DFT results

With r2SCAN-L, we obtain for trigonal PbSi4C4Sn (P3m1, No. 156) an electronic DOS in a window of about ±0.2 eV centered on the Fermi energy of 0.160 states/eV per atom. With optB88-vdW, we obtain for hexagonal Mg6InSn (P-6m2, No. 187) an electronic DOS in a window of about ±0.2 eV centered on the Fermi energy of 0.349 states/eV per atom. Calculations on TaV4CN4 (P3m1) with HSE06 yield an electronic DOS in a window of about ±0.2 eV centered on the Fermi energy of 0.254 states/eV per atom. Calculations on tetragonal TaPd6Sn (P4/mmm, No. 123) with HISS yield an electronic DOS in a window of about ±0.2 eV centered on the Fermi energy of 0.345 states/eV per atom. With MS-B86bl, we obtain for IrGe (Pnma) an electronic DOS in a window of about ±0.2 eV centered on the Fermi energy of 0.539 states/eV per atom. With LDA, we obtain for orthorhombic NbMoB2 (Amm2, No. 38) an electronic DOS in a window of about ±0.2 eV centered on the Fermi energy of 0.395 states/eV per atom and a mean carrier speed at the Fermi energy of 5.422 10⁵ m/s. With LDA, we obtain for Hf4AlB2Te (P-6m2) an electronic DOS in a window of about ±0.2 eV centered on the Fermi energy of 0.539 states/eV per atom. Calculations on monoclinic HfTiGe2 (P2/m, No. 10) with PBEsol yield an electronic DOS in a window of about ±0.2 eV centered on the Fermi energy of 0.480 states/eV per atom, a mean carrier speed at the Fermi energy of 3.567 10⁵ m/s, an orientationally averaged unscreened plasma frequency of 4.144 eV and an orientation-averaged ρλ product of 15.35 10⁻¹⁶ Ω m². With LDA, we obtain for BaCu3O4 (Cmmm) (+3% uniaxial strain along [001]) an electronic DOS in a window of about ±0.2 eV centered on the Fermi energy of 0.402 states/eV per atom and a maximum local spin moment of 0.000 Bohr magnetons. Calculations on Ti3Se (R-3c) with PBEsol+U yield an electronic DOS in a window of about ±0.2 eV centered on the Fermi energy of 1.303 states/eV per atom. Calculations on hexagonal PrAuSn (P6_3mc, No. 186) with optPBE-vdW yield an electronic DOS in a window of about ±0.2 eV centered on the Fermi energy of 1.893 states/eV per atom, a spin polarization around the Fermi energy of 90.51 % and a maximum local spin moment of 2.055 Bohr magnetons. With vdW-DF-cx, we obtain for orthorhombic BaNi2Si (Pmmn, No. 59) an electronic DOS in a window of about ±0.2 eV centered on the Fermi energy of 0.491 states/eV per atom. Calculations on hexagonal Hf4AgGaN2 (P-6m2, No. 187) with LDA yield an electronic DOS in a window of about ±0.2 eV centered on the Fermi energy of 0.436 states/eV per atom. With optPBE-vdW, we obtain for trigonal TaTiSn2C4 (P3m1, No. 156) an electronic DOS in a window of about ±0.2 eV centered on the Fermi energy of 0.233 states/eV per atom. With HSE06, we obtain for MgZrRu4 (F-43m) an electronic DOS in a window of about ±0.2 eV centered on the Fermi energy of 0.625 states/eV per atom. Calculations on tetragonal MgMnNi4Au2N2 (I4/mmm, No. 139) ((100) in-plane biaxial strain of -3%) with PBEsol+SOC (remark: not the ground state) yield an electronic DOS in a window of about ±0.2 eV centered on the Fermi energy of 0.475 states/eV per atom, a maximum local spin moment of 3.033 Bohr magnetons and a maximum magnitude of the site-projected orbital moment of 0.020 Bohr magnetons. With MS0, we obtain for trigonal Pt3Hg2 (P-3m1, No. 164) an electronic DOS in a window of about ±0.2 eV centered on the Fermi energy of 0.659 states/eV per atom. Calculations on CdTaN2 (P4/mmm) with rMS-RPBEl yield an electronic DOS in a window of about ±0.2 eV centered on the Fermi energy of 0.251 states/eV per atom and a mean carrier speed at the Fermi energy of 6.861 10⁵ m/s. Calculations on trigonal TaNb2VC4 (P3m1, No. 156) with PBEsol yield an electronic DOS in a window of about ±0.2 eV centered on the Fermi energy of 0.646 states/eV per atom. With HSE06, we obtain for tetragonal Ta2Nb2GeSi (P4mm, No. 99) an electronic DOS in a window of about ±0.2 eV centered on the Fermi energy of 0.358 states/eV per atom. With LDA, we obtain for orthorhombic NbMo2 (Cmmm, No. 65) an electronic DOS in a window of about ±0.2 eV centered on the Fermi energy of 0.537 states/eV per atom. With SCAN, we obtain for cubic YPt2In (Fm-3m, No. 225) (lattice fixed to that of ScPt2In) an electronic DOS in a window of about ±0.2 eV centered on the Fermi energy of 0.390 states/eV per atom and a mean carrier speed at the Fermi energy of 9.224 10⁵ m/s. Calculations on tetragonal Rh2ZnMg (P4/mmm, No. 123) with HSE06 yield an electronic DOS in a window of about ±0.2 eV centered on the Fermi energy of 0.350 states/eV per atom, a mean carrier speed at the Fermi energy of 8.690 10⁵ m/s, a VRH shear modulus G of 75.67 GPa, an E_VRH of 194.5 GPa, a c11 of 225.2 GPa and a c12 of 116.0 GPa. Calculations on tetragonal VPd2Pt (P4/mmm, No. 123) with MS-B86bl yield an electronic DOS in a window of about ±0.2 eV centered on the Fermi energy of 0.720 states/eV per atom, a mean carrier speed at the Fermi energy of 2.869 10⁵ m/s, a spin polarization around the Fermi energy of 66.90 % and a maximum local spin moment of 1.376 Bohr magnetons. With optB88-vdW, we obtain for orthorhombic ZrNbWPd (Immm, No. 71) an electronic DOS in a window of about ±0.2 eV centered on the Fermi energy of 0.778 states/eV per atom. Calculations on Ga3In2Bi5 (I-4m2) (+2.4% biaxial strain in the (100) plane, other dimensions held) with LDA yield an electronic DOS in a window of about ±0.2 eV centered on the Fermi energy of 0.121 states/eV per atom, a strain-induced change in total energy of 11.35 meV atom⁻¹ and a ⟨σ∥⟩ (tension positive) of 2.136 GPa. With TPSS, we obtain for trigonal RbLiHgF6 (P312, No. 149) (lattice fixed to that of KLiHgF6) an electronic DOS in a window of about ±0.2 eV centered on the Fermi energy of 1.060 states/eV per atom. With LDA, we obtain for Mo2CSi (Pmm2) an electronic DOS in a window of about ±0.2 eV centered on the Fermi energy of 0.480 states/eV per atom and a mean carrier speed at the Fermi energy of 4.119 10⁵ m/s. With TM, we obtain for hexagonal TaAl2 (P6/mmm, No. 191) an electronic DOS in a window of about ±0.2 eV centered on the Fermi energy of 0.718 states/eV per atom and a mean carrier speed at the Fermi energy of 3.645 10⁵ m/s. With vdW-DF3-opt2, we obtain for PdAuIn2 (P4/mmm) (at 5 GPa) an electronic DOS in a window of about ±0.2 eV centered on the Fermi energy of 0.268 states/eV per atom and a mean carrier speed at the Fermi energy of 10.36 10⁵ m/s. Calculations on monoclinic AgGeSeS2 (C2/m, No. 12) with r2SCAN+D3(BJ) yield an electronic DOS in a window of about ±0.2 eV centered on the Fermi energy of 0.595 states/eV per atom. With HISS, we obtain for tetragonal Ti2Mo2GeSi (P4mm, No. 99) (lattice fixed to that of Ti2V2GeSi) an electronic DOS in a window of about ±0.2 eV centered on the Fermi energy of 0.372 states/eV per atom.